First-principles data

DFT-r2SCAN predicts that SrNdCuS3 in Pnma, No. 62 has a stiffness matrix element C11 of 118 GPa, a stiffness matrix element C12 of 26.1 GPa, a stiffness matrix element C13 of 39.4 GPa, a stiffness matrix element C22 of 130 GPa, a stiffness matrix element C23 of 34.1 GPa and a stiffness matrix element C33 of 68.0 GPa.

DFT-r2SCAN gives LaSbO4 in P21/c a stiffness matrix element C44 of 103 GPa, a stiffness matrix element C55 of 51.2 GPa, a stiffness matrix element C66 of 24.6 GPa, a stiffness matrix element C15 of -4.1 GPa, a stiffness matrix element C25 of 0.0 GPa and a stiffness matrix element C35 of -9.6 GPa.